| compound | symmetry | case | method | remark | result |
|---|---|---|---|---|---|
| BeZnSeTe | Pmm2 | +1.2% uniaxial strain along [001] | r2SCAN | - | mean lattice thermal conductivity at 300 K 18.12 W/(m K); mean lattice thermal conductivity at 300 K with a single isotope of each element 19.58 W/(m K) |
| PbAl2SnO6 | Amm2 | - | BLYP | - | mean electron mass 0.75 m_e |
| ordered In0.5Ga0.5S | P2_1/m | biaxially strained by +0.8% in the (010) plane | r2SCAN | - | energy relative to the unstrained cell 0.420 meV/atom; mean in-plane stress, positive in tension 0.293 GPa |
| FeIr2Mg3 | P4/mmm | - | BLYP | not the ground state | net moment 0.48 μB/atom |